DFT results

monoclinic HgSn2Pb2S5 (Cm, No. 8) by SCAN+rVV10 (remark: doubtful) => orientationally averaged effective hole mass (harmonic average) 0.329 m0
orthorhombic barium titanate, sheared by +3% between the [010] and [100] axes by mTASK (remark: doubtful) => orientationally averaged effective hole mass (harmonic average) 1.454 m0
orthorhombic strontium pyrotantalate (Cmc21, No. 36), under uniaxial strain of -1.5% in the [010] direction by DFT (r2SCAN) (remark: doubtful) => orientationally averaged effective hole mass (harmonic average) 2.307 m0
triclinic C8H7BrO2 (P-1, No. 2), pressurized to 6 GPa by r²SCAN+D3(BJ) (remark: doubtful) => orientationally averaged effective hole mass (harmonic average) 1.921 m0